Sr3Ca3SeTeS4 (#5) by HSE -> E_f -2.2 eV per atom
IrRuO3 (#221) by MACE-MPA-0 (machine-learned potential) -> E_f 0.4 eV per atom
MnMoP2 (#194) by HSE (remark: doubtful) -> E_f -0.5 eV per atom
NpP (P-6m2) by r²SCAN -> E_f -1.1 eV per atom
V2Se3Te (P-6m2) by SCAN+rVV10 (remark: doubtful: it includes the strain energy of another functional's geometry) -> E_f -0.7 eV per atom
Fe3Pt12Al (#123) by optB88-vdW (remark: not the ground state; doubtful: it includes the strain energy of another functional's geometry) -> E_f -0.3 eV per atom
LaScCu2Ni2 (#164) by GGA-PBEsol -> E_f -0.3 eV per atom
Y2Pt10In3Ga (#38) by SCAN+rVV10 (remark: doubtful: it includes the strain energy of another functional's geometry) -> E_f -0.8 eV per atom
TlGaSeTe (#160) by PET-OMAD-S+D3(BJ) (machine-learned potential) -> E_f -0.2 eV per atom
HgMn2Zn2STe4 (#1) by r²SCAN -> E_f -0.6 eV per atom
Cr5Co (#65) by GGA-PBEsol (remark: doubtful) -> E_f 0.1 eV per atom
CsK3Cl8F4 (#139) by GGA-PBEsol -> E_f -1.4 eV per atom
Zn2Pb2GeO8 (#12) by LDA (remark: doubtful: it includes the strain energy of another functional's geometry) -> E_f -1.4 eV per atom
SrPdP6 (#12) by WC -> E_f -0.4 eV per atom
Hf2VB6 (#191) by PET-MAD-S 1.6 (machine-learned potential) -> E_f -1.0 eV per atom
PdAuAgIn (#216) by LAK (remark: doubtful: it includes the strain energy of another functional's geometry) -> E_f -0.2 eV per atom
CaLaIrZn (Amm2) by GGA-PBEsol -> E_f -0.4 eV per atom
InAl7As7P (#8) by GGA-PBEsol -> E_f -0.4 eV per atom
FePdPt2Ni4 (P-4m2) by GGA-PBEsol -> E_f -0.1 eV per atom
Cs2WCl4I2 (#139) by GGA-PBEsol -> E_f -1.2 eV per atom
Cu2CdGeS4 (#39) by PET-MAD-S 1.6 (machine-learned potential) -> E_f -0.5 eV per atom
La4Hf2O (I4/mmm) by MACE-MPA-0 (machine-learned potential) -> E_f -0.4 eV per atom
Fe8Ag (#139), spins ferromagnetic by r²SCAN -> E_f 0.1 eV per atom
Hf2Ni21C6 (Fm-3m) by GGA-PBE -> E_f 0.0 eV per atom